Simulation summary

the reaction Ru(Me-amd)2(CO)2(g) + 2 BH3(g) → Ru(s) + 2 BH2N(C(CH3)(NCH3))(CH3)(g) + 2 CO(g) + H2(g), Me-amd: N,N'-dimethylacetamidinate by rev-vdW-DF2 (remark: this method missed its lab check, putting depositions too far uphill) → electronic energy of reaction -1.46 eV, Gibbs free energy change at 200 °C for gaseous reactants and products each at 1 bar -2.81 eV, Gibbs free energy change at 300 °C for gaseous reactants and products each at 1 bar -3.08 eV, Gibbs free energy change at 400 °C for gaseous reactants and products each at 1 bar -3.34 eV
reaction MoF6(g) + 2 NH3(g) → Mo(s) + N2(g) + 6 HF(g) by r2SCAN+rVV10//rev-vdW-DF2 (remark: this method missed its lab check, putting depositions too far uphill) → electronic energy of reaction 3.53 eV, Gibbs free energy change at 200 °C for gaseous reactants and products each at 1 bar 0.62 eV, Gibbs free energy change at 300 °C for gaseous reactants and products each at 1 bar 0.07 eV, Gibbs free energy change at 400 °C for gaseous reactants and products each at 1 bar -0.49 eV
reaction Rh(acac)(CO)2(g) → Rh(s) + 3/2 C2H2(g) + 4 CO(g) + 2 H2(g), acac: acetylacetonate by r2SCAN+rVV10//rev-vdW-DF2 (remark: this method missed its lab check, putting depositions too far uphill) → electronic energy of reaction 8.67 eV, Gibbs free energy change at 200 °C for gaseous reactants and products each at 1 bar 3.37 eV, Gibbs free energy change at 300 °C for gaseous reactants and products each at 1 bar 2.44 eV, Gibbs free energy change at 400 °C for gaseous reactants and products each at 1 bar 1.50 eV